Simulation summary

According to r2SCAN+rVV10, SnPtSe₄ (P2/m) has an rms displacement of Se along the a axis at 298 K of 0.088 Å, a b-axis RMS displacement of Se at 298 K of 0.087 Å and a u_rms,∥c(Se, 298 K) of 0.111 Å.
According to r2SCAN+U, TaCrO₄ (I4₁md) has a u_rms,∥c(Cr, 298 K) of 0.051 Å, an rms displacement of Cr perpendicular to c at 298 K of 0.056 Å, a u_rms,∥c(Ta, 298 K) of 0.051 Å, an rms displacement of Ta perpendicular to c at 298 K of 0.058 Å, a u_rms,∥c(O, 298 K) of 0.064 Å and an rms displacement of O perpendicular to c at 298 K of 0.072 Å.
At the r²SCAN level, Mo₂Ba₃O₉ (R-3c) shows a u_rms,∥c(Ba, 298 K) of 0.122 Å, an rms displacement of Ba perpendicular to c at 298 K of 0.101 Å, a u_rms,∥c(Mo, 298 K) of 0.094 Å, an rms displacement of Mo perpendicular to c at 298 K of 0.103 Å, a u_rms,∥c(O, 298 K) of 0.129 Å and an rms displacement of O perpendicular to c at 298 K of 0.107 Å.
At the r²SCAN level, Al₃MgLiH₁₂ (P2₁/c) shows an rms displacement of Al along the a axis at 298 K of 0.145 Å, a b-axis RMS displacement of Al at 298 K of 0.146 Å, a u_rms,∥c(Al, 298 K) of 0.151 Å, an rms displacement of H along the a axis at 298 K of 0.224 Å, a b-axis RMS displacement of H at 298 K of 0.231 Å and a u_rms,∥c(H, 298 K) of 0.225 Å.
At the r²SCAN level, triplite LiCuSO₄F shows an rms displacement of S along the a axis at 298 K of 0.083 Å, a b-axis RMS displacement of S at 298 K of 0.073 Å, a u_rms,∥c(S, 298 K) of 0.090 Å, an rms displacement of O along the a axis at 298 K of 0.118 Å, a b-axis RMS displacement of O at 298 K of 0.107 Å and a u_rms,∥c(O, 298 K) of 0.115 Å.
According to r²SCAN, Al₂BiLaO₆ (Imm2) has an rms displacement of Al along the a axis at 298 K of 0.060 Å, a b-axis RMS displacement of Al at 298 K of 0.058 Å, a u_rms,∥c(Al, 298 K) of 0.064 Å, an rms displacement of O along the a axis at 298 K of 0.081 Å, a b-axis RMS displacement of O at 298 K of 0.076 Å and a u_rms,∥c(O, 298 K) of 0.079 Å.
At the r2SCAN+U level, Al₂NiGeO₆ (R3) shows a u_rms,∥c(O, 298 K) of 0.063 Å and an rms displacement of O perpendicular to c at 298 K of 0.059 Å.
At the r2SCAN+U level, MnTa2O6 (Pbcn) shows an rms displacement of O along the a axis at 298 K of 0.079 Å, a b-axis RMS displacement of O at 298 K of 0.079 Å and a u_rms,∥c(O, 298 K) of 0.075 Å.